HISS predicts that a regular N atom (as a self-trapping site) near the interface of SiO2 on Si3N4 (3.1 Å deep in the a-Si3N4 layer measured from interface 1, bonded to 3 Si) (remark: one site in one model; the glass itself may hold the carrier; the same calculation in HSE06 missed its lab check) has a Fermi level above the amorphous Si3N4 VBM at which charge states -1 and -2 have equal formation energy of 4.51 eV. DFT (r2SCAN) gives vacant N site near the boundary between non-crystalline Al2O3 and non-crystalline Si3N4 (4.1 Å deep in the a-Si3N4 layer measured from interface 2, bonded to 2 Si) (remark: one site in one model; one charge is only metastable; the glass itself may hold the carrier; its rebonding leaves an atom further out short of a bond; the same calculation in HSE06 missed its lab check) a Fermi level above the amorphous Si3N4 VBM at which charge states +2 and +1 have equal formation energy of -0.47 eV.